DFT results

When the (Mo_O + O_Mo) defect complex in molybdenum(III) oxide (space group R-3c) (charge: 0) is calculated with r²SCAN+U (remark: ends as another defect, in which an exchanged atom lies far from the site that it was given), the energy cost of swapping two nearby atoms is 11.50 eV. When the Ag2SbBS4 (110) surface (space group Pmn21) (outermost layer BS, subsurface S) is calculated with DFT-r2SCAN, the azimuthally averaged tensile surface stress is 0.0 N/m.